{"formula": "PuNi5", "sg": "P6/mmm, #191", "case": "(0001) biaxial strain, ε = +0.5%", "xc": "LDA", "net magnetization [Bohr magnetons per atom]": 0.5}